reaction H2* → 2 H* on Si-terminated tetragonal MoSi2(112) precovered with 12.1 Si per nm², 1.24 nm² surface supercell
functional: harmonic transition-state theory on rev-vdW-DF2
remark: this method missed its lab check on clean surfaces' barriers; the surface itself rearranges; the layer rearranges into a lower form than its reference
200 °C forward rate constant, log10(k/s⁻¹): 2.9
300 °C forward rate constant, log10(k/s⁻¹): 4.0
400 °C forward rate constant, log10(k/s⁻¹): 4.9
log10 of the reverse rate constant in s⁻¹ at 300 °C, per site at unit coverages: -2.0
log10 of the reaction probability per gas-surface collision at 300 °C: -7.4

step in which adsorbed CH₃C(CH₃)N and adsorbed O react to give adsorbed CH₃C(CH₂)N and adsorbed OH on Mo(111)
functional: harmonic transition-state theory on r2SCAN+rVV10//rev-vdW-DF2
remark: the same calculation in rev-vdW-DF2 missed its lab check on barriers
log10 of the forward rate constant in s⁻¹ at 200 °C, per site at unit coverages: 5.2
log10 of the forward rate constant in s⁻¹ at 300 °C, per site at unit coverages: 6.5
log10 of the forward rate constant in s⁻¹ at 400 °C, per site at unit coverages: 7.5
log10 of the reverse rate constant in s⁻¹ at 300 °C, per site at unit coverages: 6.4